- orthorhombic CdCsDySe3 (Cmcm, orthorhombic), T/K = 300: r2SCAN+rVV10 a-axis phonon thermal conductivity κph 2.0 W/mK, lattice thermal conductivity along the b axis 0.61 W/mK, κL along c 1.4 W/mK
- rhombohedral Ca2O6SnZr (R3, rhombohedral): r2SCAN (remark: without LO-TO splitting) maximum zone-center phonon frequency (no LO-TO splitting) 759 1/cm